{"compound": "bare β-Si3N4(0001)", "system": "surface Si atom (bonded to 3 N, and to F of the adsorbate; 0.2 Å below the adsorbate-free surface's top heavy atom) beside reacted BF3 (split into BF2 (on N and Si) and F (on Si)), coverage 0.67 per nm²", "method": "r2SCAN+rVV10", "remark": "the surface is metastable, as it has a lower form; other products may be lower", "shortest bond length Si-N [Å]": 1.71, "longest bond length Si-N [Å]": 1.76, "bond length Si-F (to the adsorbate) [Å]": 1.57}